DFT results

KCuSe [P6_3/mmc] by HSE06 hybrid DFT -> theoretical energy gap 1.42 eV
Li2HgCl4 [I-4] by r²SCAN+rVV10 -> theoretical energy gap 3.39 eV